YPdAs in Pnma, (100) surface, 10.4 Å film by DFT-HSE06 → electron affinity 2.27 eV
Al5CuY3(10-10) surface in P-62m, 18.1 Å slab by vdW-DF3-opt1 (remark: doubtful: it includes the strain energy of another functional's geometry) → E_surf 1.45 J/m2
cubic perovskite strontium metasilicate, Sc_{Sr}, 1/8 substitution by DFT-PBEsol → a-axis length 3.655 Å, average nearest-neighbor distance at the 12-coordinate dopant site 2.545 Å, relative change in volume per atom 0.235 %
ZrHf2Ba3P6 in C2/m by DFT-r2SCAN → average distance from Zr to its 6 nearest neighbors 2.708 Å, average distance from Hf to its 6 nearest neighbors 2.687 Å
Cu2SiSe3 in Imm2 by DFT (LDA) → DOS near EF (about ±0.4 eV) 0.148 states/eV per atom
AlIr2TaSr in I-4m2, Al_{Ir}[0], cell size N_atoms = 25 by MS-B86bl → DOS near EF (about ±0.4 eV) 0.701 states/eV per atom
potassium manganese chloride (KMnCl3) in P21/m, (001) face, 8.0 Å slab by HISS (remark: not the ground state; doubtful: it includes the strain energy of another functional's geometry) → E_surf 0.07 J/m2
CoFeZr4 in I422, Co_{Fe}[0], cell size N_atoms = 24 by DFT-r2SCAN → DOS near EF (about ±0.4 eV) 0.948 states/eV per atom
NiTaGe(010) surface in Pnma, 7.5 Å slab by DFT-PBEsol → E_vac − EF 4.70 eV
In2SeS in P2/m by PET-OMAD-S (machine-learned potential) → E_f -0.50 eV atom⁻¹
Fe2GeO5 in Cmcm by DFT-r2SCAN → volume per atom 11.1 Å3/atom
InLuO3 in Pnma by DFT-HSE06 → computed largest gap near EF 4.097 eV, computed occupied-unoccupied gap 4.097 eV